Relaxed structures from a DFT study of the reaction SiH4* → SiH3* + H* on Si-terminated Mo3Si(110) precovered with 6.7 I per nm²

They can include metastable forms and reference structures, such as a clean host or a free molecule. Learned potentials proposed many of the starting structures, and made any amorphous part.

A slab (I9Mo48Si24), relaxed in rev-vdW-DF2 with the first 32 atoms held:
81
Lattice="11.9807 0 0 -3.9936 11.2955 0 0 0 22.5" pbc="T T F"
Si 5.99 0 6
Si 9.984 1.412 6
Si 1.997 2.824 6
Si 5.99 4.236 6
Si -1.997 5.648 6
Si 1.997 7.06 6
Si 5.99 8.472 6
Si -1.997 9.884 6
Mo 0.499 0.706 6.865
Mo 3.494 0.706 6.865
Mo -0.499 3.53 6.865
Mo 8.486 3.53 6.865
Mo 4.493 6.354 6.865
Mo 7.488 6.354 6.865
Mo 0.499 9.178 6.865
Mo 3.494 9.178 6.865
Mo 7.987 0.706 7.729
Mo 5.99 2.118 7.729
Mo 3.994 3.53 7.729
Mo 1.997 4.942 7.729
Mo 0 6.354 7.729
Mo -1.997 7.766 7.729
Mo 7.987 9.178 7.729
Mo 5.99 10.589 7.729
Mo 1.498 2.118 8.594
Mo 10.483 2.118 8.594
Mo 6.489 4.942 8.594
Mo 9.485 4.942 8.594
Mo 2.496 7.766 8.594
Mo 5.491 7.766 8.594
Mo -1.498 10.589 8.594
Mo 1.498 10.589 8.594
Si 3.989 1.417 9.428
Si 7.978 2.822 9.445
Si 3.991 5.649 9.423
Si 7.988 7.064 9.437
Si -0.001 8.486 9.447
Si 3.994 9.863 9.444
Si -3.986 11.286 9.418
Si 0.004 4.258 9.456
Mo 9.44 0.617 10.291
Mo 6.539 0.764 10.34
Mo 5.433 3.458 10.315
Mo 2.536 3.623 10.32
Mo 1.449 6.3 10.349
Mo -1.458 6.44 10.317
Mo 6.573 9.251 10.34
Mo -2.572 9.086 10.351
Mo 1.997 0.705 11.103
Mo -0.007 2.117 11.106
Mo 9.977 3.512 11.118
Mo 5.996 6.354 11.109
Mo 3.967 7.752 11.119
Mo 0.025 10.607 11.123
Mo 7.996 4.944 11.152
Mo 2.001 9.182 11.177
Mo 4.419 1.954 12.063
Mo 7.541 2.168 12.096
Mo 0.42 4.813 12.13
Mo 3.599 5.126 12.074
Mo -0.375 7.904 12.074
Mo 4.379 10.509 12.061
Mo 7.642 10.793 12.109
Mo 8.343 7.538 12.24
Si 9.92 1.382 12.694
Si 1.964 2.904 12.681
Si 6.013 4.144 12.693
Si -1.969 5.674 12.698
Si 6.016 8.447 12.655
Si -2.044 9.882 12.684
Si 6.046 0.08 12.888
Si 1.945 6.989 12.88
I 3.182 1.864 14.698
I 4.771 5.21 14.7
I -0.714 8.997 14.704
I 4.788 9.397 14.656
I 11.444 0.584 14.78
I -0.822 4.681 14.811
I 8.045 7.278 14.984
I 6.13 0.169 15.539
I 2.049 7.133 15.573
